DFT results

tetragonal BaCaRu2O6 (P4/mmm, #123), fixed BaCaSn2O6 cell; DFT (PBEsol); mean nearest-neighbour distance 2.188 angstrom; Ru-site bond length averaged over the 6 nearest neighbours 2.040 angstrom
BN (P6<sub>3</sub>/mmc, no. 194), +3.6% biaxial strain in (0001), no Poisson relaxation; rVV10; mean nearest-neighbour distance 1.505 angstrom; shortest bond length from B to its first coordination sphere 1.505 angstrom; longest B bond length in the first coordination shell 1.505 angstrom
WTe<sub>2</sub>, atomically thin sheet, biaxial strain ε<sub>∥</sub> = +0.75%; DFT (PBEsol); mean nearest-neighbour distance 2.731 angstrom; geometric thickness (center to center of the outermost atoms) 4.139 angstrom; shortest bond length from W to its first coordination sphere 2.692 angstrom; longest W bond length in the first coordination shell 2.839 angstrom
Au<sub>3</sub>K<sub>2</sub> (Immm, no. 71), +3.6% biaxial strain in (001), no Poisson relaxation; DFT (r2SCAN); mean nearest-neighbour distance 3.076 angstrom; shortest bond length from K to its first coordination sphere 3.409 angstrom; longest K bond length in the first coordination shell 4.001 angstrom
GeScSbTe<sub>4</sub>, atomically thin sheet; DFT (PBEsol); mean nearest-neighbour distance 2.866 angstrom; geometric thickness (center to center of the outermost atoms) 11.06 angstrom; cell length a 4.086 angstrom; Sc-site bond length averaged over the 6 nearest neighbours 2.912 angstrom
ZrPtSi (Pnma), +1.8% shear strain between [001] and [010]; DFT (PBE); mean nearest-neighbour distance 2.574 angstrom; shortest bond length from Zr to its first coordination sphere 2.765 angstrom; longest Zr bond length in the first coordination shell 3.503 angstrom
NiCoSi<sub>4</sub> (I4<sub>1</sub>/amd, no. 141), uniaxial strain ∥ [110]: +1.6%, transverse dimensions constant; DFT (PBE); mean nearest-neighbour distance 2.327 angstrom; shortest bond length from Si to its first coordination sphere 2.323 angstrom; longest Si bond length in the first coordination shell 2.362 angstrom
Al<sub>3</sub>NiCoRu (P4mm, no. 99), lattice parameters set to RuIrNiAl<sub>3</sub> values; DFT (PBE); mean nearest-neighbour distance 2.559 angstrom; Co-site bond length averaged over the 14 nearest neighbours 2.733 angstrom
Ti4Si3Ge (Cmmm), +2.4% shear strain between [010] and [001]; DFT-LDA; mean nearest-neighbour distance 2.587 angstrom; shortest bond length from Si to its first coordination sphere 2.561 angstrom; longest Si bond length in the first coordination shell 2.856 angstrom
ordered Zr<sub>0.25</sub>Ti<sub>0.75</sub>O<sub>2</sub> (C222, no. 21), uniaxial strain ∥ [001]: -2.4%, transverse dimensions constant; DFT (PBE); mean nearest-neighbour distance 1.935 angstrom; shortest bond length from Ti to its first coordination sphere 1.908 angstrom; longest Ti bond length in the first coordination shell 2.081 angstrom
Pt4GeSi (Pmc21), on the lattice of Ni4GeSi; DFT (PBEsol); mean nearest-neighbour distance 2.301 angstrom; Pt-site bond length averaged over the 13 nearest neighbours 2.560 angstrom
AuCuAl4 (I422), +2% uniaxial strain along [001], other dimensions held; DFT (PBEsol); mean nearest-neighbour distance 2.638 angstrom; shortest bond length from Al to its first coordination sphere 2.664 angstrom; longest Al bond length in the first coordination shell 2.680 angstrom
Fe3Ni (Pm-3m), on the lattice of Fe3Pt; DFT (PBEsol); mean nearest-neighbour distance 2.597 angstrom; Ni-site bond length averaged over the 12 nearest neighbours 2.597 angstrom
rhombohedral K$_{4}$P$_{2}$Zn (R$\bar{3}$m), sheared by +3% between the [0001] and [1$\bar{1}$00] axes; DFT (r2SCAN); mean nearest-neighbour distance 2.821 angstrom; shortest bond length from Zn to its first coordination sphere 2.194 angstrom; longest Zn bond length in the first coordination shell 2.194 angstrom
ZnCuO<sub>2</sub> (P3m1, no. 156); DFT (PBEsol); mean nearest-neighbour distance 1.937 angstrom; cell length a 3.178 angstrom; cell parameter along the c axis 5.252 angstrom; Cu-site bond length averaged over the 4 nearest neighbours 1.951 angstrom
Co<sub>2</sub>AgTa (P4/mmm, no. 123), lattice parameters set to TaRuCo<sub>2</sub> values; DFT (PBEsol); mean nearest-neighbour distance 2.603 angstrom; Ag-site bond length averaged over the 12 nearest neighbours 2.607 angstrom